Ag4Bi3Ca4Sb in I4mm, tetragonal was studied in optB86b-vdW, where its N(E) within ~0.4 eV of EF equals 0.119 states/eV per atom. Bi2ClO4Sc in P4/mmm, tetragonal was studied in r2SCAN meta-GGA (remark: without LO-TO splitting), where its highest Γ-point phonon frequency equals 576 cm⁻¹. Ag2CdGeS3Te in P1, triclinic was studied in DFT (PBEsol), where its configurational energy (Cm ordering taken as zero) equals 4.687 meV/atom. Al2As6BGaIn2 in P1, triclinic (Cm order with 50% unlike pairs) was studied in DFT (PBEsol) (remark: doubtful: the gap is so narrow that the bands may be crossed or inverted), where its theoretical band gap equals 0.03 eV. CdCs4H2Sb2Zn in Pm, monoclinic (+1% uniaxial strain along [001], other dimensions held) was studied in r2SCAN meta-GGA (remark: doubtful), where its harmonic average of the effective mass of holes over crystal directions equals 0.404 m_e. NiPd5Si3 in I-4m2 (-1.5% uniaxial strain along [100]) was studied in HSE06 hybrid DFT, where its V/N equals 14.8 A^3/atom. CrCs2F2I4 in I4/mmm, tetragonal was studied in BEEF-vdW, where its magnetic moment equals 0.27 Bohr magnetons per atom. AlH6Lu in R-3m, rhombohedral (on the lattice of NdAlH6) was studied in HSE06 hybrid DFT, where its theoretical Eg (direct) equals 3.788 eV. CdGaGd in P63/mmc, hexagonal was studied in DFT (PBEsol), where its crystal density equals 8.557 g/cm^3, its avg. NN distance rNN equals 2.856 angstrom, its lattice constant a equals 4.640 angstrom, its length of lattice vector c equals 7.064 angstrom and its mean Cd-site bond distance (CN = 3) equals 2.679 angstrom. Within DFT (PBEsol), Pd6AlBi in Amm2 is found to have a V/N of 15.5 A^3/atom. Al4Ga4Se7Te in P3m1, trigonal (+1.5% biaxial strain in the (0001) plane) was studied in rev-vdW-DF2, where its theoretical band gap equals 0.76 eV. Within r2SCAN meta-GGA, NbWB2 in Amm2 is found to have a crystal density of 11.43 g/cm^3, an avg. NN distance rNN of 2.115 angstrom, a lattice constant a of 3.124 angstrom, a lattice parameter b of 3.230 angstrom, a length of lattice vector c of 8.589 angstrom and a mean Nb-site bond distance (CN = 7) of 2.401 angstrom. Y5CoAu4 in P4/mmm was studied in DFT (PBEsol), where its V/N equals 21.5 A^3/atom. Within r2SCAN meta-GGA, GaHf4N2Sc in P-6m2, hexagonal is found to have a N(E) within ~0.2 eV of EF of 0.475 states/eV per atom. Ce2Pt4Sn3Zn in P-4m2, tetragonal was studied in HSE06 hybrid DFT, where its theoretical band gap equals 0.00 eV. InMgPbSn in P4mm, tetragonal was studied in TM, where its N(E) within ~0.2 eV of EF equals 0.419 states/eV per atom.